First-principles data

We ran spin-polarised G₀W₀@HSE06 on FeTi5O12 (F222) (start: HSE06) and found that its margin from the conduction edge up to the lowest empty d level by G0W0 from HSE06 is 0.00 eV.
We ran spin-polarised G₀W₀@HSE06 on the indium molybdenum oxide InMoO₃ (Pnma) (start: HSE06) and found that its margin from the conduction edge up to the lowest empty d level by G0W0 from HSE06 is 2.13 eV.
We ran spin-polarised G₀W₀@HSE06 on the copper cadmium oxide CuCdO₂ (P2/c) (start: HSE06) and found that its margin from the conduction edge up to the lowest empty d level by G0W0 from HSE06 is 2.07 eV.
When the cesium titanium oxide CsTiO₂ (I4̄2d) (start: HSE06) is calculated with spin-polarised G₀W₀@HSE06, the margin from the conduction edge up to the lowest empty d level by G0W0 from HSE06 is 0.00 eV.
When the magnesium vanadium oxide Mg₅VO₆ (C2/m) (start: HSE06) is calculated with spin-polarised G₀W₀@HSE06, the margin from the conduction edge up to the lowest empty d level by G0W0 from HSE06 is 1.82 eV.